Simulation summary

## InAlPAs in R3m, -2% biaxial strain parallel to (10-10)
PBEsol results
out-of-plane strain ε⊥ for the (10-10) orientation: 1.546 %

## Mg4ZnO5 in R-3m, +3% biaxial strain parallel to (10-10)
PBE results
out-of-plane strain ε⊥ for the (10-10) orientation: -1.531 %

## Mg2Sn2As3 in R3m, -2% biaxial strain in the (10-10) plane
PBE results
out-of-plane strain ε⊥ for the (10-10) orientation: 1.466 %

## CdMnAsCl in R3m, -2% biaxial strain parallel to (10-10)
PBE results
remark: not the ground state
out-of-plane strain ε⊥ for the (10-10) orientation: 2.796 %